orthorhombic GeTe (Pnma) / HSE06 / calculated bandgap energy 0.64 eV; vs experiment: GeTe (amorphous): optical gap = 0.7 eV (amorphous)
wurtzite GaAs (P63mc) / r2SCAN+rVV10 / calculated bandgap energy 0.99 eV; vs experiment: GaAs (cubic, F-43m): band gap = 1.4 eV (298 K)
orthorhombic SnAg2SrSe4 (I222) / HSE06 / calculated bandgap energy 0.61 eV
monoclinic VBaCsSe4 (P21/m) / HSE06 / calculated bandgap energy 1.90 eV